DFT results

Compound & System & Functional & Remark & Bond length d(F-Hf) [angstrom] \\
\hline
monoclinic HfO$_2$($\bar{1}$11) fluorinated to 18.3 F atoms/nm² & surface F atom (bonded to Hf; 0.5 Å below the adsorbate-free surface's top heavy atom) beside intact adsorbed NH3, coverage 0.76 per nm² & r2SCAN+rVV10 & the surface is metastable, as it has a lower form; a bond of the surface opens & 1.92 \\